Simulation summary

- ZrN-gated HfO2/SiO2 bilayer (1.8 nm/0.5 nm) containing 1 cap-plane Y along with 3 O-plane and 4 contact-plane vacancies: Tsu-Esaki tunnelling with the PBEsol/HSE06 barrier and PBEsol band mass log₁₀ of the gate current density J_g -2.47 A/cm²
- HfN-gated HfO2/SiO2 bilayer (1.8 nm/0.7 nm) containing 2 cap-plane Al along with 3 O-plane and 4 contact-plane vacancies: Tsu-Esaki tunnelling with the PBEsol/HSE06 barrier and PBEsol band mass log₁₀ of the gate current density J_g -5.05 A/cm²
- 2.76 nm HfO2 film on 0.4 nm SiO2 with a top electrode of TiN, 2 N in the oxygen atomic layer and 4 Ir in the contact layer: Tsu-Esaki tunnelling with the PBEsol/HSE06 barrier and PBEsol band mass log₁₀ of the gate current density J_g -7.75 A/cm²